DFT results

Calculations on a single boron atom on the (111) face of iridium with RPBE (remark: not checked against measurements) yield an adsorption energy relative to the free atom (negative = bound) of -6.098 eV.
With PBEsol, we obtain for Cu adatom (single) on Cu(100), top layer Cu_3Ni in composition (remark: the same calculation in r2SCAN+rVV10 missed its lab check on metal adatoms; the added element's arrangement is assumed) an adsorption energy relative to the free atom (negative = bound) of -3.502 eV.
With r2SCAN+rVV10, we obtain for Mo adatom (single) on Mo(110), top layer Mo_3Al in composition (remark: this method missed its lab check on metal adatoms; the added element's arrangement is assumed) an adsorption energy relative to the free atom (negative = bound) of -4.562 eV.
With RPBE, we obtain for a single gold atom on the (0001) face of titanium (remark: the same calculation in r2SCAN+rVV10 missed its lab check on metal adatoms) an adsorption energy relative to the free atom (negative = bound) of -3.646 eV.
Calculations on a single Rh adatom on clean GaAs(110) with rev-vdW-DF2 (remark: the same calculation in r2SCAN+rVV10 missed its lab check on metal adatoms; it lies within the top layers, so is no ordinary adatom) yield an adsorption energy relative to the free atom (negative = bound) of -4.826 eV.
Calculations on the Co monomer on a monolayer of Ti strained pseudomorphically to Ta(110) with r2SCAN+rVV10 (remark: this method missed its lab check on metal adatoms; functionals disagree on its spin; the added element's arrangement is assumed) yield an adsorption energy relative to the free atom (negative = bound) of -4.284 eV.
With r2SCAN+rVV10, we obtain for a single Mo adatom on Ru(0001) with Ni in a quarter of its top layer (remark: this method missed its lab check on metal adatoms; the added element's arrangement is assumed) an adsorption energy relative to the free atom (negative = bound) of -5.043 eV.
With RPBE, we obtain for a single Cu adatom on TiN(111), with a full layer of O in the places of the next N, and H on one O in three (remark: the same calculation in r2SCAN+rVV10 missed its lab check on metal adatoms; the adatom is only metastable, as it can react with the surface; an idealized termination) an adsorption energy relative to the free atom (negative = bound) of -0.493 eV.
With RPBE, we obtain for a single Ni adatom on θ-TaN(0001), with a full layer of NH in the places of the next N (remark: the same calculation in r2SCAN+rVV10 missed its lab check on metal adatoms; an idealized termination) an adsorption energy relative to the free atom (negative = bound) of -1.728 eV.
Calculations on a single Ru adatom on W(110) with Au in a quarter of its top layer with r2SCAN+rVV10 (remark: this method missed its lab check on metal adatoms; the adatom is metastable, as it's lower once it enters or rearranges the surface; the added element's arrangement is assumed) yield an adsorption energy relative to the free atom (negative = bound) of -6.551 eV.
Calculations on a single Cu adatom on two layers of pseudomorphic Ni on Co(0001) with RPBE (remark: the same calculation in r2SCAN+rVV10 missed its lab check on metal adatoms; the added element's arrangement is assumed) yield an adsorption energy relative to the free atom (negative = bound) of -2.542 eV.
With PBEsol, we obtain for a single Ti adatom on clean AlN(10-10) (remark: the same calculation in r2SCAN+rVV10 missed its lab check on metal adatoms; the adatom is metastable, as it's lower once it enters or rearranges the surface) an adsorption energy relative to the free atom (negative = bound) of -4.357 eV.